Calculated properties

Task: estimate the ωB97M-V//ωB97X-D3(BJ) result for gaseous Ta(NtBu)(NEtMe) (name: (tert-butylimido)(ethylmethylamido)tantalum).
Answer: Ta 6s share of the orbital emptied by vertical ionization 57 %, Ta 5d share of the orbital emptied by vertical ionization 32 %, share of the orbital emptied by vertical ionization that lies outside the free atoms' occupied shells 6 % and root-mean-square radius of the orbital emptied by vertical ionization 1.8 Å